| Compound | Space group | System | Method | B0 [GPa] |
|---|---|---|---|---|
| monoclinic ordered LaZn0.5Cd0.5Si | Pc | m/n superlattice, m = 2, n = 2 | PET-MAD-S 1.6 (machine-learned potential) | 66 |
| tetragonal ordered RbSr0.5Ca0.5P | P-4m2 | - | PBEsol | 23 |
| cubic HfFeZn4 | F-43m | - | r2SCAN | 145 |
| Hf4AgHgN2 | P-3m1 | 2 + 2 superlattice | PET-OMAD-S (machine-learned potential) | 150 |